compound  space group  system  functional  remark  result
Ti3NbSi2  Cmmm  -  r²SCAN  -  electron-phonon coupling constant λ 0.476; electrons' mean free path at 300 K 3.087 nm
Ca3InN  Pm-3m  -  GGA-PBEsol  doubtful: two programs disagree under PBEsol  electron-phonon coupling constant λ 0.287
WNbGe₂Si₂  Cm  -  r²SCAN  -  electron-phonon coupling constant λ 0.257; electrons' mean free path at 300 K 11.26 nm
TiVMoCo  F4̄3m  -  r²SCAN  -  electron-phonon coupling constant λ 0.163; electrons' mean free path at 300 K 12.19 nm
Ni3Si  Pm-3m  -  GGA-PBEsol  doubtful  electron-phonon coupling constant λ 0.108; electrons' mean free path at 300 K 10.90 nm
AgTaNbMo3  Cmm2  -  r²SCAN  -  electron-phonon coupling constant λ 1.254; electrons' mean free path at 300 K 4.641 nm
CoGe2  Fm-3m  -  r²SCAN  -  electron-phonon coupling constant λ 0.544; electrons' mean free path at 300 K 5.654 nm
Ca2AgY  P4mm  on the lattice of Ca2MgY  r²SCAN  doubtful  electron-phonon coupling constant λ 0.403
RhPt₃  Pmmm  -  GGA-PBEsol  -  electron-phonon coupling constant λ 0.536; electrons' mean free path at 300 K 4.493 nm
TiV₂Mo  F4̄3m  -  GGA-PBEsol  doubtful  electron-phonon coupling constant λ 1.506; electrons' mean free path at 300 K 1.393 nm
AuIn  P1̄  -  GGA-PBEsol  -  electron-phonon coupling constant λ 0.397; electrons' mean free path at 300 K 14.64 nm
VW₃CN₃  Amm2  lattice parameters set to NbW₃CN₃ values  r²SCAN  -  electron-phonon coupling constant λ 0.600; electrons' mean free path at 300 K 4.356 nm